With DD-r2SCANH with spin-orbit coupling, we obtain for orthorhombic IrPS (space group Pca21, orthorhombic) an excess of the least direct gap over the band gap by DD-r2SCANH of 0.76 eV.